First-principles data

With r²SCAN, we obtain for hexagonal CaAlGe (P6$_3$/mmc) a mean Bader charge (Ca) of 1.35 e, a mean Bader charge (Al) of 1.01 e and a mean Bader charge (Ge) of -2.36 e.
Calculations on monoclinic Ba$_4$RhSn (C2/c) with r²SCAN yield a mean Bader charge (Ba) of 0.92 e, a mean Bader charge (Rh) of -1.60 e and a mean Bader charge (Sn) of -2.08 e.
With r2SCAN+U, we obtain for rhombohedral Ni$_3$TiSb$_2$(PO$_4$)$_6$ (R3) a mean Bader charge (Ni) of 1.46 e, a mean Bader charge (Ti) of 2.50 e, a mean Bader charge (Sb) of 2.59 e, a mean Bader charge (P) of 3.89 e and a mean Bader charge (O) of -1.47 e.
With r²SCAN, we obtain for spinel magnesium orthogermanate a mean Bader charge (Mg) of 1.75 e, a mean Bader charge (Ge) of 2.46 e and a mean Bader charge (O) of -1.49 e.
Calculations on hexagonal Cu$_2$Au$_3$Zn$_3$ (P-62m) with r²SCAN yield a mean Bader charge (Cu) of 0.17 e, a mean Bader charge (Au) of -0.61 e and a mean Bader charge (Zn) of 0.50 e.
Calculations on Ca2Pt4P3 (I-4m2) with r²SCAN yield a mean Bader charge (Ca) of 1.46 e, a mean Bader charge (Pt) of -0.57 e and a mean Bader charge (P) of -0.21 e.
Calculations on Hf6Al7 (R-3m) with r²SCAN yield a mean Bader charge (Hf) of 0.68 e and a mean Bader charge (Al) of -0.59 e.
Calculations on Mg5Rh3 (Cmmm) with r²SCAN yield a mean Bader charge (Mg) of 1.52 e and a mean Bader charge (Rh) of -2.54 e.